Calculated properties

crystal  symmetry  case  method  remark  result
amorphous TiO2 surface bearing 4.1 OH groups per nm²  -  reaction MoCl5 → MoCl4* + Cl* at a full inhibitor layer of acetic acid (bound by AcOH + OH* → C2H3O2* + H2O; 4.1 per nm²), less one molecule per cell,, 1.46 nm² slab cell, gas phase at 10 Pa  transition-state theory on optB88-vdW//r²SCAN+rVV10  not checked against measurements; one patch of a glass that a learned potential made; with estimated vibrations  log10 of the surface reaction rate constant relative to the adsorbed state, k in s⁻¹, T = 400 °C 7.2
monoclinic hafnium oxide  -  P(Hf) defect, defect charge -1, P in a relaxed off-site position, scattering by free carriers excluded, 1e20 defects per cm³, mean over crystal directions  PBEsol (partly with r²SCAN force constants) + T-matrix and Boltzmann transport  the same calculation in r2SCAN missed its lab check on dopants that give free carriers; the defect's scattering is probably a little low; the host's anharmonic force constants fit less well than usual  lattice thermal conductivity suppression (1 − κL/κL,0) at 300 K 16 %; added lattice thermal resistivity Δ(1/κL) at 300 K 14 m K/kW
rutile germanium dioxide  P42/mnm, #136  V(Ge)-V(O) associate, charge -1, spin 1/2, about Cs symmetry, nucleus: O with 3 Ge at 1.87 to 1.92 Å, 2.65 Å from the atom with the most spin, mean of 2 alike  r²SCAN on HSE06 geometries  -  quadrupolar coupling constant χ of oxygen-17 7.32 MHz; net spin within the atom's Voronoi cell 0.023 electrons
reaction (Cp)* → CHCHCHCHCH* on Si-terminated hexagonal MoSi2(10-11)  -  -  harmonic transition-state theory on RPBE//rev-vdW-DF2  -  log₁₀ of the forward rate constant kf (s⁻¹) at 200 °C -2.0; log₁₀ of the forward rate constant kf (s⁻¹) at 300 °C 0.4; log₁₀ of the forward rate constant kf (s⁻¹) at 400 °C 2.1; base-10 logarithm of the reverse reaction rate constant in s⁻¹ at 300 °C -1.3
N(CH3)2 transfer from adsorbed Al(N(CH3)2)I to the Al/Sc-terminated Al3Sc(111) surface leaving adsorbed AlI  -  -  RPBE//rev-vdW-DF2  this method puts whole depositions too far uphill  ΔrE for separately adsorbed species 0.27 eV
(111) surface of silicon with every outermost atom terminated by a single hydrogen atom  -  etch step (*Si)GeHF2 + HCl(g) → *SiH + GeHClF2(g) (HCl breaking the last Ge-Si back bond), 1.15 nm² surface cell  HSE06-D3(BJ)//r²SCAN+rVV10  not checked against measurements  energy change on adsorption of the intact reactant (negative if bound) -0.29 eV; reaction energy from separated reactants to separated products -0.01 eV; final-state energy relative to the separated reactants (products still adsorbed) -0.26 eV; desorption energy of the gas-phase product 0.25 eV
polar orthorhombic (Pca21) Hf0.5Zr0.5O2 with Ce on 6.25% of the cation sites  -  (111) film with εxx = εyy = +2% in the film plane, one Hf15Zr15Ce2O64 SQS supercell, homogeneous reversal via space group Pbcm, O atoms traversing the cation planes  HSE06 on r²SCAN+rVV10 geometries  not checked against measurements  polarisation switching barrier 190.7 meV per formula unit
orthorhombic LaRhIn2  Cmcm, #63  after r2SCAN structural relaxation, unit cell with a < c < b  r²SCAN + spin-orbit coupling + Boltzmann transport with a constant mean free path  not checked against measurements  [ρ(B) − ρ(0)]/ρ(0) (orbital, B ⊥ J, mean of three axes, Bλ = 100 T nm) 2.1 %; [ρ(B) − ρ(0)]/ρ(0) (orbital, B ⊥ J, mean of three axes, Bλ = 1000 T nm) 46 %; orbital contribution to the longitudinal magnetoresistance at Bλ = 100 T nm, averaged over x, y and z 0.68 %; orbital contribution to the longitudinal magnetoresistance at Bλ = 1000 T nm, averaged over x, y and z 18 %
a Si dangling bond (backed by two Si and one O) near the interface of Al2O3 on Si(001)  -  0.6 Å into the Si from interface 1, the upper (001) face of Si against Al2O3, total charge 0, reaction: Si• + H2O → Si-OH + H  HISS  one path at one site in one model; the released atom ends up bonded, not free; an end point may not be fully relaxed; the path dips below its start; not checked against measurements  IS energy referenced to the separated reactants, neutral dangling bond and gas-phase H2O -0.02 eV
tetragonal lead titanate  P4mm, #99  P(Ti) defect, optimal growth conditions for doping, P at -2.64 eV and Ti at -4.66 eV on a chemical-potential scale where the pure elements are 0  r²SCAN with HSE06 band edges + a polaron self-interaction correction  not checked against measurements  formation energy E_f of the defect with charge 0 for a Fermi level at the top of the valence band 3.03 eV
clean (10-10) surface of AlN  -  C atom (bonded to 2 C and O) of intact adsorbed acetylacetone (enol), adsorbate coverage of 1.08 per nm²  r²SCAN ΔSCF on r²SCAN+rVV10 geometries  its lab check passed, but had no case like this; at best metastable, as a reacted form is lower  C 1s core-electron binding energy (CEBE) from the adsorbate-free substrate's vacuum level on a scale anchored to one measured line 290.99 eV
gas-phase dissociative ionization e⁻ + n-C5H12 → nPr + C2H5⁺ + 2 e⁻  -  parent molecule: pentane  PBE0-D3(BJ)//ωB97X-D3(BJ)  -  thermochemical reaction threshold ΔE(0 K) 11.73 eV
bare Cu(111) versus amorphous SiO2 with 4.1 OH per nm²  -  initial uptake of MoCl5 after the inhibitor trimethoxy(propyl)silane (100 Pa; a full layer wherever it stays), precursor at 10 Pa  transition-state theory on r²SCAN+rVV10 (no better than guessing on published processes)  this method missed its lab check on sticking probabilities; first steps on ideal surfaces, not a film's selectivity; one patch of a glass that a learned potential made; the slab has a lower form; this approach missed its lab check on selectivity; uptake on Cu(111) may be too high; uptake on SiO2 may be too low  log10 of the Cu(111)/SiO2 uptake rate ratio at 250 °C 1.0; log10 of the Cu(111)/SiO2 uptake rate ratio at 400 °C 1.8; log10 of the Cu(111)/SiO2 uptake rate ratio at 550 °C 2.2
gaseous InF3  -  -  PBE0-D3(BJ)  -  d(In-F), centre to ligand 1.919 Å; q(In) of the central atom, IAO 1.74 e; QTAIM atomic charge q(In) at the central atom 2.08 e
gaseous PbS2  -  name: lead disulfide  ωB97X-D3(BJ)  -  harmonic frequency 1 of 4 (lowest to highest) 98 cm^-1; harmonic frequency 2 of 4 (lowest to highest) 98 cm^-1; harmonic frequency 3 of 4 (lowest to highest) 441 cm^-1; harmonic frequency 4 of 4 (lowest to highest) 507 cm^-1
the fcc Ir(111) / D513 Ni2Al3(11-20) junction  -  listed from the bottom up, matched at 11:2 surface cells, strained by up to 2.6%, each crystal's close-packed rows turned from the last one's by 2°  r²SCAN + Landauer transport  this method missed its lab check on sharp joins of pure metals; an idealized interface  Sharvin-corrected specific resistance 1.49 fΩ m²; average electron reflection coefficient, incident from the bottom Ir 80.4 %; ⟨R⟩ from the top Ni2Al3 side 31.8 %; G/A (Landauer) 0.3775 ×10¹⁵ S/m²
fluorosilicate glass (SiOF) with 7% F (modelled as Si36F8O68)  -  reaction Si-O + HCl → Si-Cl + H-O of one molecule with one Si-O bond, at the bond with the lowest transition state found  r²SCAN on r²SCAN+rVV10 geometries  barely checked against measurements; the glass is a bond-switching model; probably about 0.2 eV too low, to judge by coupled cluster on molecules  transition-state energy above the molecule's lowest state beside the bond 1.33 eV
gas-phase reaction Co(thd)2 → Co(thd) + thd  -  thd: 2,2,6,6-tetramethyl-3,5-heptanedionato  a collision-limit estimate on PBE0-D3(BJ)  not checked against measurements  log₁₀ of the upper-bound high-pressure-limit rate coefficient in s⁻¹ at 200 °C -28.5; log₁₀ of the upper-bound high-pressure-limit rate coefficient in s⁻¹ at 300 °C -19.7; log₁₀ of the upper-bound high-pressure-limit rate coefficient in s⁻¹ at 400 °C -13.5
Mo(CH2CHCH) adsorbate on Mo(110)  -  -  rev-vdW-DF2  -  shortest Mo_ads–Mo_surf distance 2.40 Å; shortest adsorbate-to-substrate C–Mo bond distance 2.23 Å; shortest adsorbate-to-substrate H–Mo bond distance 2.12 Å; Mo-C bond length of the adsorbed species 2.40 Å; longest intra-adsorbate C-H bond length 1.14 Å; C-C bond length of the adsorbed species 1.45 Å
amorphous In-Ga-Zn oxide (In:Ga:Zn = 1:3:2)  -  Ga atom (bonded to 4 O; 3.69 Å from the defect) at an O vacancy (charge +2; the missing O was bonded to 2 In and 2 Zn; nearest metals In at 2.0 Å, In at 2.2 Å, Zn at 2.7 Å, Zn at 3.2 Å and Zn at 3.7 Å)  r²SCAN  not checked against measurements; a learned potential made the glass; without the cell's charged background, about 0.2 eV higher per unit of positive charge; with the core hole its sign may differ  initial-state Ga 1s binding energy relative to the average for gallium in the defect-free film 0.23 eV; initial-state ΔBE(Ga 1s) vs. the same atom without the defect 0.43 eV
t-phase ZrO2 (P42/nmc) with 6.25% Er (cation-site basis) and 1.56% compensating O vacancies (O-site basis)  -  zero external stress, random alloy modelled by one Zr30Er2O63 SQS  HSE06 on r²SCAN+rVV10 geometries  not checked against measurements; 4f levels left out  HOMO offset relative to the polar orthorhombic Pca2_1 phase, with levels aligned at the anions -0.12 eV; CBO with respect to the polar Pca21 phase, aligned at the anions 0.68 eV
the gas-phase dissociation ZnCl2 → ZnCl + Cl  -  -  CCSD(T)//ωB97X-D3(BJ)  not checked against measurements  BDE(0 K) 4.48 eV
thin melt-and-quench Al2O3 overlayer on the (111) surface of bcc Mo  -  layer coverage 48 nm⁻², mean over 2 configurations, surface supercell area 155 Å²  LAK + Boltzmann transport  the same calculation in r2SCAN missed its lab check; a learned potential made the layer  1 - p (0 for a specular surface) 0.922; resistivity increase due to surface scattering times film thickness, per surface, for thick films 10.96 μΩ cm nm
isolated neutral Be–Ru diatomic system  -  lowest electronic state found, head-on collision, vs. center-of-mass energy  scalar-relativistic r²SCAN  not checked against measurements  closest-approach distance at 1000 eV 0.3546 Å; closest-approach distance at 3000 eV 0.2156 Å